Computed values

We ran r2SCAN meta-GGA on SrPdAg4 (space group P-6m2) and found that its real part of the dielectric function at 633 nm is -10 and its Im(ε) at 633 nm is 6.0.
When Y3Ir2Ga (space group P4/mmm) is calculated with r2SCAN meta-GGA, the real part of the dielectric function at 633 nm is -6.6 and the Im(ε) at 633 nm is 13.
When HfNbN (space group P3m1) is calculated with r2SCAN meta-GGA, the real part of the dielectric function at 633 nm is 4.4 and the Im(ε) at 633 nm is 23.
We ran r2SCAN meta-GGA on ScTi2Co2 (space group I4/mmm) and found that its real part of the dielectric function at 633 nm is 7.0 and its Im(ε) at 633 nm is 22.
We ran r2SCAN meta-GGA on YPt5 (space group Cmmm) and found that its real part of the dielectric function at 633 nm is -2.2 and its Im(ε) at 633 nm is 23.
When ZrTa2Ga (space group Cmcm) is calculated with r2SCAN meta-GGA, the real part of the dielectric function at 633 nm is -0.73 and the Im(ε) at 633 nm is 17.
When Y4BTe3 (space group Cmmm) is calculated with r2SCAN+rVV10, the real part of the dielectric function at 633 nm is 3.8 and the Im(ε) at 633 nm is 6.4.
When Y2ScNiCu2Al3 (space group Amm2) is calculated with r2SCAN meta-GGA, the real part of the dielectric function at 633 nm is -0.31 and the Im(ε) at 633 nm is 20.
We ran r2SCAN meta-GGA on SrIr2GeAs (space group I4mm) and found that its real part of the dielectric function at 633 nm is 5.5 and its Im(ε) at 633 nm is 15.
We ran r2SCAN meta-GGA on Sc4MgAg5 (space group P4/mmm) and found that its real part of the dielectric function at 633 nm is -2.6 and its Im(ε) at 633 nm is 8.4.
When Sr2MgCu3Sn4 (space group P-4m2) is calculated with r2SCAN meta-GGA, the real part of the dielectric function at 633 nm is -1.4 and the Im(ε) at 633 nm is 7.9.
When Y2Cu2Sn (space group Immm) is calculated with r2SCAN meta-GGA, the real part of the dielectric function at 633 nm is -6.1 and the Im(ε) at 633 nm is 15.
When YAg2In (space group P63/mmc) is calculated with r2SCAN meta-GGA, the real part of the dielectric function at 633 nm is 3.5 and the Im(ε) at 633 nm is 14.
When Cu15ZnAl4 (space group P4/mmm) is calculated with r2SCAN meta-GGA, the real part of the dielectric function at 633 nm is -11 and the Im(ε) at 633 nm is 2.2.
When YAg3In2 (space group C2/m) is calculated with r2SCAN meta-GGA, the real part of the dielectric function at 633 nm is -9.7 and the Im(ε) at 633 nm is 18.
We ran r2SCAN+rVV10 on Ac2Ga2S (space group R-3m) and found that its real part of the dielectric function at 633 nm is 5.6 and its Im(ε) at 633 nm is 18.
We ran r2SCAN meta-GGA on V3Pd4 (space group P6/mmm) and found that its real part of the dielectric function at 633 nm is -3.8 and its Im(ε) at 633 nm is 25.
We ran r2SCAN meta-GGA on Mg3Zn2 (space group Immm) and found that its real part of the dielectric function at 633 nm is -30 and its Im(ε) at 633 nm is 30.
We ran r2SCAN meta-GGA on Zr4RuRh3 (space group I4/mmm) and found that its real part of the dielectric function at 633 nm is -1.3 and its Im(ε) at 633 nm is 15.
We ran r2SCAN meta-GGA on La4ON3 (space group Cmmm) and found that its real part of the dielectric function at 633 nm is 3.8 and its Im(ε) at 633 nm is 1.6.
When ScRh6Ir (space group Fm-3m) is calculated with r2SCAN meta-GGA, the real part of the dielectric function at 633 nm is -29 and the Im(ε) at 633 nm is 27.
When SrRhZnGa (space group R3m) is calculated with r2SCAN meta-GGA, the real part of the dielectric function at 633 nm is -4.3 and the Im(ε) at 633 nm is 7.8.
We ran r2SCAN+rVV10 on Hf2SbTe2 (space group P21/m) and found that its real part of the dielectric function at 633 nm is 7.9 and its Im(ε) at 633 nm is 11.
When YAu7Zn5 (space group Imm2) is calculated with r2SCAN meta-GGA, the real part of the dielectric function at 633 nm is -17 and the Im(ε) at 633 nm is 17.